DFT results

Task: estimate the r2SCAN on r2SCAN+rVV10 geometries result for one Kr atom in methyl-terminated OSG (SiCOH) with Me/Si ≈ 0.67 (Si27C18O45H54 cell) (at one cell's bottleneck, centred 1.78 Å from the nearest atom of the undisturbed glass, closest contact Kr to H 2.72 Å) (remark: not checked against measurements; the glass is a bond-switching model; one of the path's saddles is unconfirmed, so the barrier may be too low).
Answer: permeation barrier (highest point on the lowest-barrier path through the glass, relative to the free gas) 0.47 eV and activation energy for diffusion, from the most stable site to the top of the easiest path through the glass 0.52 eV

Task: estimate the HSE06 on r2SCAN geometries result for an O atom (bonded to 1 In, 1 Ga and 2 Zn; 2.92 Å from the defect) at an O vacancy holding two H (charge +2; as one H on metal and a hydroxyl; the missing O was bonded to 3 In; nearest metals In at 1.8 Å, In at 2.5 Å, In at 2.7 Å, Zn at 3.3 Å and In at 3.5 Å) in amorphous 3:1:1 indium-gallium-zinc oxide (remark: such values missed their lab check; a learned potential made the glass).
Answer: ¹⁷O quadrupole coupling C_Q (eQV_zz/h) -3.34 MHz

Q: What does HSE06 on r2SCAN geometries give for an In atom (bonded to 5 O; 3.57 Å from the defect) at an O vacancy holding one H (charge +1; as H on metal; the missing O was bonded to 3 In; nearest metals In at 2.0 Å, In at 2.1 Å, In at 2.2 Å, In at 3.7 Å and In at 3.7 Å) in amorphous indium gallium oxide with an atomic In:Ga ratio of 3:1 (remark: such values missed their lab check, which had only other elements; a learned potential made the glass)?
A: The ¹¹⁵In NQCC (C_Q) is -282 MHz.

Task: estimate the B2GP-PLYP-D3(BJ)//ωB97X-D3(BJ) result for gaseous TaI4 (name: tantalum tetraiodide) (remark: not checked against measurements).
Answer: vertical ionization energy 6.35 eV, IP_ad 6.37 eV and AEA 2.22 eV

Task: estimate the r2SCAN result for an N dangling bond (backed by two Si) near the interface of Si3N4 on the polar faces of Al0.25Ga0.75N (1.8 Å into the amorphous Si3N4 from interface 2, the N face, (000-1), of Al0.25Ga0.75N against Si3N4, total charge 0, reaction: among the atoms of N• + H2, a step that breaks N-H and N-H and forms N-Si, N-H and Si-H) (remark: one path at one site in one model; the products have a lower arrangement; not checked against measurements).
Answer: ΔE = E_final − E_initial 1.81 eV

Task: estimate the ωB97M-V//ωB97X-D3(BJ) result for gaseous WO2H⁻ (anion of: hydridodioxotungsten) (remark: a ground state's spin is unsure; spin-contaminated).
Answer: ground-state 2S + 1 value 1

Q: What does ωB97M-V//ωB97X-D3(BJ) give for gaseous SnMe(OMe)3 (name: trimethoxo(methyl)tin)?
A: The change in cation energy upon geometry optimization from the neutral structure is -0.82 eV.

Task: estimate the PBEsol result for a single O adatom on Ti(0001) (remark: the program warned about an electronic state).
Answer: nearest Ti neighbor distance in the transition-state geometry of the most favorable hop 1.88 Å, h_TS of the easiest hop (zero at the clean surface's outermost atom) 1.04 Å and magnitude of the Hirshfeld atomic spin population N↑ − N↓ of the adatom at the easiest hop's saddle point 0.00 μ_B

Q: What does PBE0-D3(BJ)//ωB97X-D3(BJ) give for the gas-phase abstraction Ru(EtCp)2 + H → Ru(cyclo[C(CHCH3)CHCHCHCH])(EtCp) + H2 (remark: the same calculation in ωB97M-V missed its lab check on transition metals' reaction enthalpies)?
A: The enthalpy of reaction at 298 K is -54.7 kJ mol⁻¹.

Q: What does PBE0-D3(BJ)/SMD//B3LYP-D4 give for H3PO4-assisted hydrolysis of the Si–N bond in the silicon nitride cluster model Si(NH2)2(OH)-NH2 in aqueous solution (3 further explicit waters, etchant at 1 mol/L, an alternative to the lowest path found, associative path) (remark: this method missed its lab check; ωB97M-V's Si-N barriers are far below those from measured etch rates)?
A: The activation free energy at 25 °C (largest rise from the reactants or any earlier minimum) is 35.6 kJ mol⁻¹.

Q: What does DD-PBE0 on HSE06 geometries give for a carbon–silicon divacancy (Va_C–Va_Si) in 4H-CSi (4H polytype, charge 0, spin 1, on the hexagonal site of Si and the quasi-cubic site of C, about Cs symmetry, nucleus: Si with 4 C at 1.83 to 1.91 Å, 1.83 Å from the atom with the most spin, mean of 2 alike, the highest in isotropic coupling's size of 3 such) (remark: the ground state is unsure; the isotropic part lacks core polarization)?
A: The Si-29 contact hyperfine constant is 11.3 MHz and the anisotropic ²⁹Si hyperfine constant b (A∥ = a + 2b) is -0.33 MHz.

Q: What does HISS give for a peroxide defect formed by hole self-trapping (charge state +2) in amorphous In-Ga-Zn-O (In:Ga:Zn = 2:1:3) (on atoms within a few Å of an O site at the top of the valence band, originally bonded to Zn at 1.89 Å, Zn at 1.92 Å, Zn at 1.96 Å, In at 2.11 Å) (remark: a learned potential made the glass; not checked against measurements, and a related check on crystals missed; one site in one model)?
A: The charge-state transition level (+2/0) under the CBM is 1.61 eV and the charge-state transition level (+2/0) referenced to the VBM is 1.54 eV.